{"compound": "MgCd3HgTe5", "space_group": "Cm", "system": "(010) surface, 9.2 Å film", "method": "WC", "ionization potential (IP) [eV]": 5.33}
{"compound": "monoclinic Ta4NbMo2C7", "space_group": "Cm, #8", "system": "neutral antisite molybdenum on the tantalum sublattice (Mo_Ta) (site 3 of 4), 42-site supercell", "method": "r2SCAN+SOC", "near-Fermi-level density of states (DOS, window half-width ≈ 0.4 eV) [states/eV per atom]": 0.353}